Within r2SCAN with spin–orbit coupling, CuNa₂Rb₃P₂ (space group P6₃/mmc, #194) is found to have a spin-orbit-induced spin splitting in the valence band of 0.00 meV, a spin-splitting parameter α of the valence band of 0.00 eV Å, a conduction-band spin splitting of 0.00 meV and a spin-splitting coefficient α for conduction electrons of 0.00 eV Å.

NaCrVSe4 (space group Pm) was studied in r2SCAN shifted to the HSE06 gap, where its n(589 nm) at 8° from c equals 2.68, its refractive index n along [010] at λ = 589 nm equals 2.98 and its refractive index at 589 nm for light polarized almost perpendicular to the bc plane equals 3.32.

Hf3Ru4Ge (space group Pmmm) was studied in DFT (r2SCAN), where its electric field gradient (EFG) Vzz at germanium nuclei equals 5.57 ×10²¹ V/m², its EFG asymmetry (Ge) equals 0.55, its unsigned quadrupole coupling constant (QCC) of Ge equals 26.4 MHz and its highest zero-field quadrupole resonance frequency of the Ge nuclei equals 4.29 MHz.

Within r2SCAN+U, WCrInO₆ (space group P3̄1c, #163) is found to have an average volume of indium atoms by Bader partitioning of 11.7 Å³, an average volume of chromium atoms by Bader partitioning of 7.6 Å³, an average volume of tungsten atoms by Bader partitioning of 8.4 Å³ and an average volume of oxygen atoms by Bader partitioning of 12.4 Å³.

Within hybrid DFT (HSE06), MgMn₂B₂O₆ (space group R3̄, #148) is found to have a maximum magnitude of the atomic-sphere moment μ(Mn) of 4.17 μ_B.

Within r2SCAN+U, Mn2Rh2O7 (space group Fd-3m) is found to have a N(EF) of 0.46 per eV per atom.

Within DFT (r2SCAN), InCuHo (space group P6̄2m, #189) is found to have a reflectance at a wavelength of 450 nm of 50 %, a reflectance at a wavelength of 550 nm of 55 %, a reflectance at a wavelength of 633 nm of 53 % and a reflectance at a wavelength of 650 nm of 55 %.

NaMnZrS3 (space group Cmcm) was studied in DFT (r2SCAN), where its saturation magnetic polarisation Js equals 0.38 T and its spin polarization at EF equals -100 %.

Within r2SCAN+rVV10, K3BeCl5 (space group I4/mcm) is found to have a formation energy from the elements of -2.15 eV/atom.

Within r2SCAN+rVV10, C₁₅H₂₄N₂O₄ (space group P1, #1) is found to have a nearest-neighbour H–N distance of 1.03 Å, a nearest-neighbour C–H distance of 1.08 Å, a nearest-neighbour C–O distance of 1.25 Å and a distance between nearest carbon atoms of 1.39 Å.

Bi₂InPd₇As₂ (space group C2/m, #12) was studied in DFT (r2SCAN), where its n(Bi 6s) per atom summed over filled states equals 1.9, its barycentre of the filled part of the Bi 6s band referenced to the Fermi energy equals -10.82 eV, its n(Bi 6p) per atom summed over filled states equals 3.0, its barycentre of the filled part of the Bi 6p band referenced to the Fermi energy equals -3.01 eV, its n(As 4s) per atom summed over filled states equals 1.7 and its barycentre of the filled part of the As 4s band referenced to the Fermi energy equals -11.41 eV.

Within DFT (r2SCAN), AuSrSi₃ (space group I4mm, #107) is found to have a mean Bader charge on strontium atoms of 1.41 e, a mean Bader charge on gold atoms of -1.35 e and a mean Bader charge on silicon atoms of -0.02 e.